Within PBEsol, AlCu₂GaS₄ (#42) is found to have an onset of strong absorption (10 per μm) of 2.486 eV, a reflectance at 589 nm of 26.89 %, a refractive index at 589 nm of 3.111, an extinction coefficient at 589 nm of 0.348, a refractive index at 193 nm of 2.382 and an extinction coefficient at 193 nm of 1.948.

Within r²SCAN, Ta₂Te₃ (#11) is found to have a formation energy of -0.36 eV/atom.

Within r²SCAN, a neutral Al vacancy defect (next to 8 Al, 1 Mo and 3 Ta) in Al₈CuMoTa (#8) (simulation box of 33 atoms) is found to have a mean outward shift of the defect site's first shell of neighbours of -0.055 Å and a largest shift of a host atom of 0.227 Å.

Within PBEsol, CoRhSnTi (#216) (remark: not the ground state) is found to have a magnetic moment of 0.45 μB/atom.

A sheet of Nb₂PtSe₆ (#12) (1 layer thick) was studied in r2SCAN+rVV10+SOC (remark: doubtful: it includes the strain energy of another functional's geometry), where its formation energy equals -0.72 eV/atom.

A (100) film of Cr₅Mn (~13 Å thick ({100} of the parent cubic lattice), outermost Cr replaced by Ti) was studied in PBEsol, where its mean distance to the nearest neighbour equals 2.431 Å, its height between the outermost atoms equals 11.48 Å and its distance from a replaced site to the nearest atom of the rest of the film equals 2.500 Å.

Within MACE-MPA-0 (machine-learned potential), La at the Y position (site 1 of 3) in In₂N₇Sc₂Y₃ (#160) (on 1 of 9 sublattice sites) is found to have a substitution energy of 1.13 eV.

Si substituting for S in famatinite Cu3SbS4 (I-42m) (1 in 16) was studied in HSE06, where its density of states within about 0.4 eV of the Fermi level equals 0.118 states/eV per atom.